crystal, functional, remark, κAF(300 K) [W m⁻¹ K⁻¹], thermal diffusivity a (T = 300 K) [mm²/s]
"hafnium aluminum oxynitride glass (Al/(Hf+Al) = 0.43, N/(N+O) = 0.5)", r2SCAN+rVV10, a learned potential made the glass; this method failed its lab check; its conductivities tend to be low, 0.772, 0.325
Ca₀.₅Si₀.₅O₁.₅ glass, r2SCAN+rVV10, a learned potential made the glass; this method failed its lab check; its conductivities tend to be low, 0.827, 0.401
Zn₀.₅₇In₀.₂₉Ga₀.₁₄O₁.₂₁ glass, r2SCAN+rVV10, a learned potential made the glass; this method failed its lab check; its conductivities tend to be low, 0.779, 0.294
Si₀.₅₄Al₀.₂₈Ge₀.₁₈O₁.₈₆ glass, r2SCAN+rVV10, a learned potential made the glass; this method failed its lab check; its conductivities tend to be low, 0.832, 0.454
amorphous Ge3Sb2Te6, r2SCAN+rVV10, a learned potential made the glass; this method failed its lab check; its conductivities tend to be low, 0.156, 0.127
Ge₀.₃₂Te₀.₅Se₀.₁₃S₀.₀₅ glass, r2SCAN+rVV10, a learned potential made the glass; this method failed its lab check; its conductivities tend to be low, 0.129, 0.106
Si₀.₇₅La₀.₂₅O₁.₈₇₅ glass, r2SCAN+rVV10, a learned potential made the glass; this method failed its lab check; its conductivities tend to be low, 0.689, 0.369
Sn₀.₄Ga₀.₃₆Al₀.₂₄O₁.₇ glass, r2SCAN+rVV10, a learned potential made the glass; this method failed its lab check; its conductivities tend to be low, 0.863, 0.343